MgCoNi2C (space group P4/mmm, #123), +1.5% [100]/[001] shear strain by DFT (PBEsol) => mean distance to the nearest neighbour 2.018 Å, shortest distance from C to its first shell of neighbours 1.838 Å, longest distance from C to its first shell of neighbours 1.896 Å
PtFe (space group Pm-3m), on the lattice of MnFe by DFT (PBEsol) => mean distance to the nearest neighbour 2.401 Å, mean distance from the Pt site to its 8 nearest neighbours 2.401 Å
Mg2SnGeO6 (space group R3, #146), +6.75% [1-100]/[0001] shear strain by DFT-LDA => mean distance to the nearest neighbour 1.930 Å, shortest distance from O to its first shell of neighbours 1.850 Å, longest distance from O to its first shell of neighbours 2.321 Å
PtNi3Al4 (space group P4/mmm, #123), (001) in-plane biaxial strain of +2.4%, no out-of-plane cell relaxation by DFT (PBE) => mean distance to the nearest neighbour 2.574 Å, shortest distance from Pt to its first shell of neighbours 2.698 Å, longest distance from Pt to its first shell of neighbours 3.126 Å
MgZn5O6 (space group P3m1, #156), +2% strain along [1-100], no Poisson relaxation by r2SCAN meta-GGA => mean distance to the nearest neighbour 1.986 Å, shortest distance from O to its first shell of neighbours 1.975 Å, longest distance from O to its first shell of neighbours 1.999 Å
SnGeSi2O8 (space group Imm2), +1.5% uniaxial strain along [010], other dimensions held by r2SCAN meta-GGA => mean distance to the nearest neighbour 1.804 Å, shortest distance from Ge to its first shell of neighbours 1.879 Å, longest distance from Ge to its first shell of neighbours 1.931 Å
Ba2GaFeO4F2 (space group I4/mmm, #139) by DFT-LDA (remark: doubtful) => mean distance to the nearest neighbour 2.119 Å, lattice constant c 8.284 Å
Cd2AsBr, 2D sheet, uniaxial strain of +2.4% in the sheet plane, transverse to the shortest primitive vector, no Poisson relaxation by DFT (PBE) => mean distance to the nearest neighbour 2.669 Å, height between the outermost atoms 3.879 Å, shortest distance from Br to its first shell of neighbours 2.891 Å, longest distance from Br to its first shell of neighbours 2.951 Å